Computed values

Task: estimate the HISS result for an N dangling bond (backed by two Si and one Ga) near the interface of Si3N4 on the polar faces of GaN (1.3 Å into the amorphous Si3N4 from interface 1, the Ga face, (0001), of GaN against Si3N4, total charge 0, reaction: N-H + H′2 → N-H′ + HH′) (remark: one path at one site in one model; an end point may not be fully relaxed; more than one step, with one saddle converged; the path dips below its end; not checked against measurements).
Answer: reverse barrier 1.28 eV

Q: What does HSE06-D3//r²SCAN+rVV10 give for MoF₆/r-TiO₂(110) (clean) (coverage 0.87 per nm², reacted: split into MoOF4 (with O from the surface, on O and Ti) and 2 × F (on Ti), 2 Mo-F bonds opened) (remark: not checked against measurements; depends on the slab's thickness; other products may be lower)?
A: The reactive adsorption energy from the gas (negative if exothermic) is -2.66 eV.

Q: What does ωB97M-V//ωB97X-D3(BJ) give for the gas-phase ion-pair formation e⁻ + TeH → Te⁺ + H⁻ + e⁻ (remark: not checked against measurements)?
A: The thermochemical threshold energy at 0 K is 10.97 eV.

Task: estimate the r2SCAN result for a Zn atom (neighbours O at 1.92, 1.96, 2.08, 2.08 and 2.19 Å; nearest metal Zn at 2.61 Å; 3.9 Å from the defect) at interstitial H (charge 0; as H on metal; nearest metals In at 1.9 Å, Ga at 2.0 Å, Zn at 2.4 Å, In at 3.5 Å and Zn at 3.6 Å) in amorphous In-Ga-Zn oxide (In:Ga:Zn = 3:1:1) (remark: a learned potential made the glass; the structure isn't a minimum in HSE06; the isotropic part lacks core polarization; this form is never the stable one in HSE06).
Answer: isotropic ⁶⁷Zn hyperfine coupling -21.9 MHz, principal ⁶⁷Zn hyperfine value (smallest in size) -16.6 MHz, principal ⁶⁷Zn hyperfine value (middle in size) -21.7 MHz and principal ⁶⁷Zn hyperfine value (largest in size) -27.3 MHz

Q: What does r²SCAN-D4/SMD//B3LYP-D4 give for the cleavage of the Si–N bond of the silicon nitride cluster model Si(NHSiH₃)(NH₂)₂-NHSiH₃ by H₃PO₄ in aqueous solution (3 additional explicit H₂O, etchant at 1 mol L⁻¹, associative reaction path) (remark: this method missed its lab check)?
A: The Gibbs energy of the product complex relative to the separated reactants (25 °C) is -54.7 kJ/mol.

Q: What does PBEsol ΔSCF on r²SCAN+rVV10 geometries give for an N atom (in C4H12NSi; bonded to 2 C and Si; accepting an H bond from O) of reacted SiH2(NEt2)2 (split into C4H12NSi (on O) and C4H10N (on Si)) on surface of dried amorphous SiO₂, with exposed Si atoms under strain and 1.4 free OH per square nanometre (adsorbate coverage of 0.69 per nm²) (remark: not checked against measurements; one small patch, and a learned potential made the glass; the surface is metastable, as it has a lower form; other products may be lower)?
A: The core-level N 1s binding-energy shift (relative to N bonded to 2 C and Si in gaseous SiH2(NEt2)2) is 0.63 eV.

Q: What does CCSD(T)//ωB97X-D3(BJ) give for the gas-phase bond fission of BClBr₂ yielding BClBr + Br (remark: not checked against measurements)?
A: The bond dissociation energy at 0 K is 4.21 eV.

Task: estimate the LAK on r²SCAN geometries result for an O atom (bonded to 2 In and 1 Ga at 1.87 to 2.14 Å) in a-InGaZnO (In:Ga:Zn = 2:3:1) (melt-quench model no. 2, without defects) (remark: such values missed their lab check; a learned potential made the glass).
Answer: quadrupole coupling C_Q of ¹⁷O -3.97 MHz

Task: estimate the rev-vdW-DF2 result for CH₂CHCHCH₂ on the (211) surface of iridium (remark: this method missed its lab check on binding energies).
Answer: harmonic free energy of adsorption at 10 Pa (200 °C) -2.01 eV, harmonic free energy of adsorption at 10 Pa (300 °C) -1.73 eV and harmonic free energy of adsorption at 10 Pa (400 °C) -1.45 eV

Q: What does HSE06 (partly with r²SCAN force constants) + T-matrix and Boltzmann transport give for N at the As position in gallium(III) arsenide (neutral, defect concentration 1 × 10²⁰ cm⁻³) (remark: the same calculation in r2SCAN missed its lab check)?
A: The mean phonon-defect scattering rate from the mass change alone (0.5 THz) is 0.0077 ns⁻¹, the mean phonon-defect scattering rate from the mass change alone (1 THz) is 0.13 ns⁻¹, the mean phonon-defect scattering rate from the mass change alone (1.5 THz) is 0.74 ns⁻¹, the mean phonon-defect scattering rate from the mass change alone (2 THz) is 3.8 ns⁻¹, the mean phonon-defect scattering rate from the mass change alone (3 THz) is 21 ns⁻¹ and the mean phonon-defect scattering rate from the mass change alone (4 THz) is 7.1 ns⁻¹.

Task: estimate the rev-vdW-DF2 result for the reaction Al(N(CH3)2)Cl2* → AlCl2* + N(CH3)2* on Al/Rh-terminated RhAl(110) (remark: this method puts whole depositions too far uphill).
Answer: reaction energy (each species adsorbed separately) 0.43 eV

Task: estimate the r2SCAN result for an O atom (bonded to 1 Ga and 2 Zn; 3.13 Å from the defect) at an O vacancy holding two H (charge 0; as two H on metals; the missing O was bonded to 1 In, 1 Ga and 1 Zn; nearest metals Ga at 2.0 Å, Zn at 2.2 Å, In at 2.2 Å, Ga at 3.0 Å and Zn at 3.7 Å) in amorphous InGaZnO4 of low density (4.75 g/cm³) (remark: not checked against measurements; a learned potential made the glass; with the core hole its sign may differ).
Answer: initial-state O 1s binding-energy shift (relative to its element's mean in the defect-free film) 0.00 eV and initial-state O 1s binding-energy shift (relative to the same atom without the defect) 0.17 eV

Task: estimate the rev-vdW-DF2 result for the reaction Ti(N(CH3)2)(NH)* → Ti(NH)* + N(CH3)2* on N/Ti-terminated TiN(100) (remark: this method puts whole depositions too far uphill).
Answer: reaction energy (each species adsorbed separately) 1.56 eV

Task: estimate the rev-vdW-DF2 result for cyclo[CH2CH2CH2CH2CH2CH2CH2CH2] adsorbed on Rh(211) (remark: this method missed its lab check on binding energies).
Answer: harmonic free energy of adsorption at 10 Pa (200 °C) 0.22 eV, harmonic free energy of adsorption at 10 Pa (300 °C) 0.47 eV and harmonic free energy of adsorption at 10 Pa (400 °C) 0.73 eV

Task: estimate the r2SCAN result for V_O + 2 F near the a-Al₂O₃/a-InGaZnO₄ interface (at a depth of 5.1 Å in amorphous Al₂O₃ from interface 1) (remark: one site in one model; a nearby site is lower; a lower state of another sort isn't counted; a lower structure may be missing; not checked against measurements).
Answer: binding energy (positive if bound) relative to 2 free F atoms (Fermi level at the VBM of amorphous InGaZnO4) 7.37 eV, binding energy (positive if bound) relative to 2 free F atoms (Fermi level at mid-gap of amorphous InGaZnO4) 8.88 eV and binding energy (positive if bound) relative to 2 free F atoms (Fermi level at the CBM of amorphous InGaZnO4) 10.39 eV

Task: estimate the rev-vdW-DF2 result for As_Si in NiSi(010) (Ni/Si-terminated, site depth 3.3 Å) (shortest axis b, longest axis c) (remark: this method missed its lab check on pure metals).
Answer: substitution energy (As taken from gaseous AsH3 minus 3/2 H2, Si returned to solid Si) -0.13 eV and segregation energy (from the like site 5.0 Å deep, negative if this site is favored) -0.01 eV

Q: What does r2SCAN give for a Zn atom (bonded to 4 O; 2.11 Å from the defect) at an O vacancy (charge 0; the missing O was bonded to 2 In and 2 Zn; nearest metals In at 1.6 Å, Zn at 1.8 Å, Zn at 2.1 Å, In at 2.3 Å and Ga at 3.7 Å) in amorphous In-Ga-Zn oxide (In:Ga:Zn = 5:1:6) (remark: such values missed their lab check; a learned potential made the glass)?
A: The quadrupole coupling C_Q of ⁶⁷Zn is -7.3 MHz and the field-gradient asymmetry η is 0.68.

Task: estimate the HSE06 on r²SCAN geometries result for an H atom (of a hydroxyl; nearest O at 0.983 and 1.96 Å; its O has In at 2.11 Å (which has 6 O), In at 2.14 Å (6 O)) at interstitial H (charge -1; as a hydroxyl; nearest metals In at 2.6 Å, Ga at 2.7 Å, In at 2.7 Å, In at 3.1 Å and Zn at 3.2 Å) in a-InGaZnO (In:Ga:Zn = 10:1:1) (remark: such values missed their lab check, which had only other elements; a learned potential made the glass; metals trap two of the electrons, and in HSE06 such forms are almost never as stable as charge +1; includes a lasting rearrangement of the glass).
Answer: quadrupole coupling C_Q of ²H 0.243 MHz and field-gradient asymmetry η 0.07

Q: What does HSE06 give for Ag at the Mo position in molybdenite (molybdenum disulphide) [P6₃/mmc]?
A: The distance from the Ag atom to its nearest neighbour, S (charge 0) is 2.47 Å, the displacement of the Ag atom from the lattice site (charge 0) is 0.19 Å, the distance from the Ag atom to its nearest neighbour, S (charge -1) is 2.46 Å, the displacement of the Ag atom from the lattice site (charge -1) is 0.29 Å, the distance from the Ag atom to its nearest neighbour, S (charge -2) is 2.49 Å and the displacement of the Ag atom from the lattice site (charge -2) is 0.28 Å.

Q: What does r²SCAN+rVV10 give for the reaction AsH3(g) → AsH2* + H* (dissociative adsorption; AsH2 goes to the Si atom and H to the Sn atom) at the two atoms of one dimer (bare Si and bare Sn) on 2×1 reconstruction of the clean Si(001) surface (in-plane supercell area 2.36 nm²) (remark: this method missed its lab check on barriers; a lower path may exist)?
A: The activation barrier (from the adsorbed state) is 0.92 eV, the transition-state energy (relative to the separated reactants) is -0.23 eV and the reverse barrier is 1.49 eV.

Task: estimate the LDA result for monoclinic Hf₀.₅Zr₀.₅O₂, space group P21/c, with Si substituted on 6.25% of the cation sublattice (film constrained in plane to the (111) net of the polar phase, biaxially strained by +2%, own lowest-energy orientation, alloy modeled by one Hf₁₅Zr₁₅Si₂O₆₄ SQS) (remark: not checked against measurements).
Answer: mean static permittivity (at fixed strain) 19.4, static permittivity normal to the film (at fixed strain, with its long axis at about 55° to the film's normal, its twofold axis at about 55° to the film's normal and the normal within its obtuse angle) 20.0, mean optical permittivity 5.20, lowest principal static permittivity (at fixed strain) 16.1, middle principal static permittivity (at fixed strain) 20.7 and highest principal static permittivity (at fixed strain) 21.4

Q: What does r2SCAN give for Ta at the Hf position in polar orthorhombic hafnia [Pca2₁] (M_tot = 0 μ_B at q = -3, M_tot = 1 μ_B at q = -4) (remark: such barriers missed their lab check, and real ones can be far lower)?
A: The classical capture barrier from the configuration-coordinate curves (electron capture at charge -3) is 0.19 eV.

Q: What does rev-vdW-DF2 give for outward diffusion of O at the Si-terminated MnP-type RhSi(011) surface (axes b < a < c, 1.3 O atoms/nm², from its most stable site 2.15 to 4.3 Å deep to that up to 2.15 Å deep) (remark: not checked against measurements; a whole plane shifted sideways, so it may depend on the slab's size)?
A: The overall barrier (without zero-point energy) is 0.16 eV, the zero-point correction to the barrier is -0.02 eV and the rate prefactor (300 °C) is 5e+12 s⁻¹.

Task: estimate the r2SCAN result for an O atom (bonded to 2 Ga and 2 Zn; 2.98 Å from the defect) at an O vacancy holding one H (charge -1; as H on metal; the missing O was bonded to 3 Ga; nearest metals Ga at 1.8 Å, Ga at 2.4 Å, Ga at 2.5 Å, Ga at 2.6 Å and Zn at 3.0 Å) in amorphous Ga-Zn mixed oxide with a molar Ga-to-Zn ratio of 2:1 (remark: such values missed their lab check; a learned potential made the glass; metals trap two of the electrons, and in HSE06 such forms are almost never as stable as charge +1).
Answer: quadrupole coupling C_Q of ¹⁷O -3.37 MHz and field-gradient asymmetry η 0.47

Q: What does r²SCAN-D4//ωB97X-D3(BJ) give for the dissociative attachment of a free electron to CH₂ClI (gas phase, products CH₂Cl⁻ and I) (remark: not checked against measurements)?
A: The thermochemical threshold energy at 0 K is 1.48 eV.

Task: estimate the HSE06 on r²SCAN geometries result for an O atom (bonded to 4 Zn; 2.94 Å from the defect) at an O vacancy holding one H (charge -1; as H on metal; the missing O was bonded to 1 In and 3 Zn; nearest metals Zn at 1.8 Å, Zn at 2.2 Å, In at 2.3 Å, Zn at 2.5 Å and Zn at 3.1 Å) in amorphous In-Zn mixed oxide with a molar In-to-Zn ratio of 1:5 (remark: such values missed their lab check; a learned potential made the glass; it may ionize in a larger cell; metals trap two of the electrons, and in HSE06 such forms are almost never as stable as charge +1).
Answer: quadrupole coupling C_Q of ¹⁷O -2.80 MHz

Q: What does CCSD(T)//PBE0-D3(BJ) give for the gas-phase reaction Ti(OMe)4 + H2O → Ti(OH)(OMe)3 + MeOH (remark: not checked against measurements)?
A: The reaction enthalpy at 298 K is 13.1 kJ/mol.

Q: What does RPBE//r²SCAN+rVV10 give for the etch step CH3Cl(g) → CH3 (on 3 Cu) + Cl (on 3 Cu) (CH3Cl breaking its C-Cl bond) on Cu (111) surface, no adsorbates (0.88 nm² slab cell) (remark: not checked against measurements)?
A: The activation barrier (from the adsorbed state) is 0.83 eV, the transition-state energy (relative to the separated reactants) is 1.09 eV, the reverse barrier is 1.29 eV and the overall barrier (largest rise from any state to a later one) is 1.09 eV.

Q: What does r2SCAN give for an O atom (bonded to 2 In and 1 Ga; 3.43 Å from the defect) at an O vacancy (charge +2; the missing O was bonded to 1 In, 1 Ga and 2 Zn; nearest metals Zn at 1.7 Å, In at 2.3 Å, Ga at 2.5 Å, Zn at 3.1 Å and Zn at 3.3 Å) in a-InGaZnO (In:Ga:Zn = 1:1:2) (remark: such values missed their lab check; a learned potential made the glass; includes a lasting rearrangement of the glass)?
A: The quadrupole coupling C_Q of ¹⁷O is 5.57 MHz and the field-gradient asymmetry η is 0.57.

Q: What does r²SCAN+rVV10 give for polar orthorhombic (Pca21) ZrO₂ with Gd on 12.5% of the cation sites and Ta on 12.5% of the cation sites (zero stress, single Zr₂₄Gd₄Ta₄O₆₄ SQS, homogeneous polarization switching via the tetragonal phase) (remark: not checked against measurements)?
A: The switching barrier is 26.3 meV per formula unit, the energy of the reversed state relative to the start, with the dopants left in place is -2.6 meV per formula unit and the spontaneous polarization (half the charge switched along c) is 52.0 μC/cm².

Q: What does rev-vdW-DF2 give for the reaction Ru(dmbd)(CO)* → Ru(dmbd)* + CO* on Al-terminated RuAl(100) (dmbd: 2,3-dimethylbutadiene) (remark: this method puts whole depositions too far uphill)?
A: The reaction energy (each species adsorbed separately) is 1.59 eV.

Task: estimate the PBE0-D3(BJ)//ωB97X-D3(BJ) result for the gas-phase ion-pair dissociation e⁻ + HfCl(NH₂)₃ → Hf(NH₂)₃⁺ + Cl⁻ + e⁻ (remark: not checked against measurements).
Answer: thermochemical threshold energy at 0 K 7.70 eV